First-principles data

formula, case, functional, quadrupole coupling eQVzz/h of ¹¹⁵In [MHz], net spin on the atom (in its Voronoi cell) [electrons]
bixbyite indium sesquioxide, "Mo–F complex (Mo_In–F_i), charge +1, spin 1/2, on the In site with 6 O at a mean 2.19 Å, about C1 symmetry, nucleus: In with 6 O at 2.11 to 2.27 Å, 3.39 Å from the atom with the most spin", r²SCAN on HSE06 geometries, 117, 0.006